Computed values

[rSCAN] Ge₃N₄ (I4̄3d), O_N center, 1 out of 16 (remark: doubtful: it includes the strain energy of another functional's geometry): substitutional energy = -0.3 eV
[LDA] Zn₆S₅Se (P3m1), Br_S center (site 5 of 5), 1 out of 20 (remark: doubtful: it includes the strain energy of another functional's geometry): substitutional energy = 1.9 eV
[PBE+D3(BJ)] CdI2-type HfSe₂, Zr_Hf center, 1 out of 9: substitutional energy = 0.0 eV
[PBEsol] SrIr2 (Fd-3m), Au substituting for Ir, 1 in 16 (remark: doubtful: it includes the strain energy of another functional's geometry): substitutional energy = -0.9 eV